Computed values

Calculations on K2SiCl6 [Fm-3m] with r²SCAN+rVV10 yield a volume of 24.1 A^3/atom.
Calculations on double perovskite Cs$_2$NaLaCl$_6$ with r²SCAN+rVV10 yield a volume of 32.2 A^3/atom.
Calculations on GaRuCl5 [C2/c] with r²SCAN yield a volume of 23.3 A^3/atom.
Calculations on K$_2$HfI$_6$ [R$\bar{3}$, no. 148] with rev-vdW-DF2 yield a volume of 40.7 A^3/atom.